DFT results

Pb2MgS3 (Immm, no. 71) / r2SCAN+rVV10 (remark: doubtful) / orientationally averaged effective hole mass (harmonic average): 0.415 m_e
TiMnO4 (P2/c) / r2SCAN+rVV10 (remark: not the ground state) / orientationally averaged effective hole mass (harmonic average): 2.041 m_e / largest local magnetic moment (spin contribution): 2.591 Bohr magnetons
B20 OsSi / LDA / orientationally averaged effective hole mass (harmonic average): 1.025 m_e
ZrPtSSe3 (Pm), sheet, 2 layers / r2SCAN+D3(BJ)-ATM (remark: doubtful) / orientationally averaged effective hole mass (harmonic average): 0.575 m_e
ZnMgHgBe3Te6 (Cm, no. 8) / HSE / orientationally averaged effective hole mass (harmonic average): 0.432 m_e / energy of mixing ΔE_mix (reference states: Be3HgZn2Te6 and Be3HgMg2Te6, both in space group P3m1): 2.818 meV atom⁻¹
Bi2S2Se (Immm) / r²SCAN / orientationally averaged effective hole mass (harmonic average): 0.256 m_e
IrAsTe (Pca2_1, no. 29) / GGA-PBEsol / orientationally averaged effective hole mass (harmonic average): 0.336 m_e / shear modulus (VRH average): 96.50 GPa / modulus of elasticity (Hill average): 240.2 GPa / Poisson's ratio (Voigt–Reuss–Hill average): 0.244 / longitudinal wave velocity of the polycrystalline aggregate: 5.054 km/s
CoCs2SeSF (P3m1, no. 156) / r²SCAN (remark: doubtful) / orientationally averaged effective hole mass (harmonic average): 2.890 m_e
ZrHfS2Se2 (C2/m, no. 12), 2D sheet, 3L / optB88-vdW / orientationally averaged effective hole mass (harmonic average): 0.219 m_e
Ge2SnF8 (C2/m, no. 12) / vdW-DF3-opt2 / orientationally averaged effective hole mass (harmonic average): 1.978 m_e
Pb4SnSe2Te3 (Imm2) / r²SCAN (remark: doubtful) / orientationally averaged effective hole mass (harmonic average): 0.109 m_e
Ga2AlAsSe3 (Cm) / WC (remark: doubtful: the gap is so narrow that the bands may be inverted) / orientationally averaged effective hole mass (harmonic average): 0.695 m_e
K3HSe2O8 (C2/m, no. 12) / r²SCAN (remark: doubtful) / orientationally averaged effective hole mass (harmonic average): 3.372 m_e
ZnScAlSnN4 (Pm) / WC / orientationally averaged effective hole mass (harmonic average): 0.436 m_e
ZrCa2O4 (Pbam, no. 55) / r2SCAN+D3(BJ)-ATM / orientationally averaged effective hole mass (harmonic average): 1.741 m_e
2H-MoSSe (P63mc) / LDA / orientationally averaged effective hole mass (harmonic average): 0.838 m_e
Ge2Sn2Se3Te (Amm2, no. 38) / r2SCAN+rVV10 / orientationally averaged effective hole mass (harmonic average): 0.143 m_e
Fr2HCl (R-3m) / GGA-PBEsol (remark: doubtful) / orientationally averaged effective hole mass (harmonic average): 2.321 m_e
BaSr5Ti4O14 (Cmmm) / r²SCAN / orientationally averaged effective hole mass (harmonic average): 1.345 m_e / energy of mixing ΔE_mix (reference states: Sr3Ti2O7 and Ba3Ti2O7, both in space group I4/mmm): 2.643 meV atom⁻¹
AuAgCl4 (C2/c, no. 15) / r2SCAN+D3(BJ) / orientationally averaged effective hole mass (harmonic average): 1.367 m_e
TaO2I (Cmcm, no. 63), 2D sheet, 1 layer thick / rev-vdW-DF2 / orientationally averaged effective hole mass (harmonic average): 0.626 m_e
Cd3MgSe4 (P-43m, no. 215) / GGA-PBEsol / orientationally averaged effective hole mass (harmonic average): 0.242 m_e / shear modulus (VRH average): 15.39 GPa / modulus of elasticity (Hill average): 41.95 GPa / stiffness matrix element C11: 62.98 GPa / stiffness matrix element C12: 45.32 GPa / stiffness matrix element C44: 22.31 GPa
SnGe2Si3N8 (Cc) / r²SCAN (remark: doubtful) / orientationally averaged effective hole mass (harmonic average): 1.385 m_e
CdRb2SbH (P2_1/m, no. 11) / HISS+SOC (remark: doubtful) / orientationally averaged effective hole mass (harmonic average): 2.082 m_e